Fe-microcline (KFeSi3O8): calculated and measured properties

Density
- calculated, r²SCAN+U: 2.7 g/cm³
- calculated, r²SCANh: 2.71 g/cm³
- experiment: 2.727 g/cm³ (Fe-microcline, 298 K, X-ray diffraction)